According to PBEsol, Li₂AgP [No. 194] has a density of states within about 0.4 eV of the Fermi energy of 0.075 states/eV per atom.

At the SCAN level, Sc at the Zr position in ZrTa₂C₃ [No. 164] (1 in 4) shows a density of states within about 0.4 eV of the Fermi energy of 0.253 states/eV per atom.

According to PBE+U, Ag₂FeNi₃O₈ [No. 166] (remark: doubtful) has a density of states within about 0.4 eV of the Fermi energy of 0.553 states/eV per atom and a spin polarisation in the vicinity of the Fermi level of 85.99 %.

According to PBEsol, a neutral vacant Cu site in SrCuP [No. 194] (24-atom cell) has a density of states within about 0.4 eV of the Fermi energy of 0.183 states/eV per atom.

According to PBE, Bi at the Te position in PtSeTe [No. 156] (1 in 9) has a density of states within about 0.4 eV of the Fermi energy of 0.312 states/eV per atom.

At the LDA level, As at the Si position in nickel disilicide (NiSi₂) [No. 225] (1 in 16) shows a density of states within about 0.4 eV of the Fermi energy of 0.283 states/eV per atom.

At the LAK level, a neutral vacant Sn site in ordered Sn₀.₂₅Si₀.₂₅Ge₀.₅ [No. 160] (28-atom cell) shows a density of states within about 0.4 eV of the Fermi energy of 0.220 states/eV per atom.

According to PBE, SrAl₄ [No. 139] has a density of states within about 0.4 eV of the Fermi energy of 0.287 states/eV per atom.

According to LDA (VWN), SrLi [No. 221] has a density of states within about 0.4 eV of the Fermi energy of 0.969 states/eV per atom.

At the r2SCAN level, Ge₂SiC [No. 115] shows a density of states within about 0.4 eV of the Fermi energy of 0.058 states/eV per atom.

According to revPBE, Mg at the Au position (next to 2 Ag, 6 Au and 4 Pd) in PdAu₂Ag [No. 10] (6.25% Mg) has a density of states within about 0.4 eV of the Fermi energy of 0.303 states/eV per atom.

At the r2SCAN+D3(BJ)-ATM level, NiAs-type SnCu shows a density of states within about 0.4 eV of the Fermi energy of 0.283 states/eV per atom.

At the PBE level, neutral interstitial H in ReMoO₆ [No. 99] (32-atom cell) shows a density of states within about 0.4 eV of the Fermi energy of 0.196 states/eV per atom.

At the r2SCAN+D3(BJ) level, B₂NAs [No. 6] shows a density of states within about 0.4 eV of the Fermi energy of 0.124 states/eV per atom.

According to PBE, a neutral vacant Ta site (6-fold site) in Ta₂NbN₃ [No. 174] (36-atom cell) has a density of states within about 0.4 eV of the Fermi energy of 0.206 states/eV per atom.

At the PBE level, CaNi2Si2 [I4/mmm] shows a density of states within about 0.4 eV of the Fermi energy of 0.604 states/eV per atom.